Computed values

Compound	Symmetry	System	Functional	Remark	Result
Al2MnTe4	Fd-3m	-	r²SCAN + spin-orbit coupling	-	orbital moment of Mn for a-axis magnetisation 0.025 μB; orbital moment μL of Mn with magnetisation parallel to [0 1 −1] 0.024 μB
NiAs2O	C2/m	-	DFT (r2SCAN)	-	magnetic moment per atom 0.25 μ_B/atom
MoInZnF6	P312	-	r²SCAN+U	-	root mean square atomic displacement (F, ∥ c, 298 K) 0.181 angstrom; u_rms of F perpendicular to c at 298 K 0.151 angstrom
Y11Au4In9	Cmmm	-	DFT (r2SCAN)	-	main component Vzz of the EFG tensor at Au 11.4 ×10²¹ V/m²; Au-site field-gradient asymmetry parameter 0.45; abs(CQ) for Au 151 MHz; highest ν_NQR(Au) 78.2 MHz
Mn2Fe(PO4)3	C2/c	at 300 K	r²SCAN+U	-	cutoff frequency for 50% of the phonon heat transport in 100 nm grains 87 cm^-1
NiZrSc3	C2/m	-	DFT (r2SCAN)	-	electron count per formula unit in the interstitial region 0.09
Pt3PdFe2	Fddd	-	r²SCAN + spin-orbit coupling	-	orbital moment of Fe for a-axis magnetisation 0.074 μB; orbital moment of Pd for a-axis magnetisation 0.000 μB; orbital moment of Fe for c-axis magnetisation 0.077 μB; orbital moment of Pd for c-axis magnetisation 0.006 μB
PtFeTi2	P4/mmm	-	DFT (r2SCAN)	With all its spins parallel, the crystal lies 6.3 meV per spin above this order in r2SCAN, which is far less than in the model. So its spins don't follow the model, and none of these values can be relied on	mean spins by Hirshfeld partitioning (Fe) 1.85 μB
TaGaSr2O6	I4/m	at 300 K	DFT (r2SCAN)	-	cutoff frequency for 50% of the phonon heat transport in 100 nm grains 168 cm^-1; cutoff frequency for 90% of the phonon heat transport in 100 nm grains 386 cm^-1
PtIrRh	I4mm	-	DFT (r2SCAN)	-	main component Vzz of the EFG tensor at Pt 0.65 ×10²¹ V/m²; Pt-site field-gradient asymmetry parameter 0.00
Ag2SiO3	P212121	V(O), site 4a at 0.1 0.94 0.96	hybrid DFT (HSE06)	further charges may be stable	E(2+/0) - E_VBM 1.09 eV; E_CBM - E(2+/0) 0.93 eV
I4/mmm NbGa3 (001) on an I4mm Pb2ZrTiO6 (110) [perovskite (100)] substrate	-	-	r²SCAN+rVV10 with HSE06 band edges	this method failed a lab check: a barrier's change between two metals on one substrate	Schottky barrier to the conduction band 0.46 eV; Schottky barrier to the valence band 2.65 eV
amorphous Ti0.3333O0.6667	-	Co(Ti), mean over sites	hybrid DFT (HSE06)	this method failed its lab check; a learned potential made the glass; the carrier often lies away from the defect	E(2-/3-) - E_VBM 3.64 eV; E_CBM - E(2-/3-) 0.60 eV
Au4Cs5F	I4	197Au Mössbauer spectroscopy	DFT (r2SCAN)	-	quadrupolar splitting for Au -0.19 mm/s; main component Vzz of the EFG tensor at Au -1.59 ×10²¹ V/m²; Au-site field-gradient asymmetry parameter 0.87
Sb2Se3	C2/m	Se on Sb's site, site 4i at 0.11 0 0.45	DD-RSH-CAM	-	E(+/-) - E_VBM 0.22 eV; E_CBM - E(+/-) 0.51 eV
Pnma Ni3B (011) on a R3m GeTe (11-20) substrate	-	-	r²SCAN+rVV10 with HSE06 band edges	this method failed a lab check: a barrier's change between two metals on one substrate	Schottky barrier to the valence band -0.11 eV
AuCuSb3	P-6c2	197Au Mössbauer spectroscopy	DFT (r2SCAN)	-	quadrupolar splitting for Au -1.48 mm/s; main component Vzz of the EFG tensor at Au -13.9 ×10²¹ V/m²; Au-site field-gradient asymmetry parameter 0.00
RbLiHgSe2	I-4m2	-	r²SCAN+rVV10	-	main component Vzz of the EFG tensor at Hg 2.09 ×10²¹ V/m²; Hg-site field-gradient asymmetry parameter 0.00; abs(CQ) for Hg 19.6 MHz; highest ν_NQR(Hg) 9.80 MHz
Rb3K2UO6	C2/m	-	r²SCAN shifted to the HSE06 gap	-	birefringence Δn at long wavelengths 0.044
Ni3CoSc2	R-3m	-	DFT (r2SCAN)	-	T_Curie 206 K; magnetic ordering temperature in the mean-field approximation 239 K; Weiss constant θ 239 K; magnon bandwidth W 136 meV; spin-wave stiffness coefficient 665 meV Å²; micromagnetic exchange constant 4.2 pJ/m
VRhIrGa	I-4m2	193Ir Mössbauer spectrum	DFT (r2SCAN)	-	quadrupolar splitting for Ir 1.24 mm/s; main component Vzz of the EFG tensor at Ir 8.06 ×10²¹ V/m²; Ir-site field-gradient asymmetry parameter 0.03
C6H2KN3O7	P21/m	-	r²SCAN + spin-orbit coupling	-	intrinsic Seebeck coefficient at 900 K 466 μV/K
TiGeO3	I4/m	-	r²SCAN+U + spin-orbit coupling	-	intrinsic Seebeck coefficient at 900 K -394 μV/K
In0.625Ga0.375P0.5Sb0.5/In0.8125Ga0.1875P0.6875Sb0.3125 on GaSb(110)	-	-	HSE06 + spin-orbit coupling	-	conduction band offset (second layer relative to the first layer) -0.186 eV; theoretical Eg(second layer) 0.460 eV